- Fe2RhPt4Cu in P4mm: r2SCAN meta-GGA density 15.69 g/cm3, energy above the lowest-energy combination of other phases 67 meV/atom, cohesion energy 5.41 eV atom⁻¹, DOS at EF 0.57 per eV per atom
- orthorhombic Bi2Se3 in Pnma: r²SCAN+D4 density 7.56 g/cm3, energy above the lowest-energy combination of other phases 12 meV/atom [observed: Bi2Se3 (R-3m): density = 7.51 g/cm³ (298 K)]